Simulation summary

Ta₄GeB (space group P4/mcc), (1 0 1) surface
functional: r2SCAN
γ_surf: 2.9 J/m2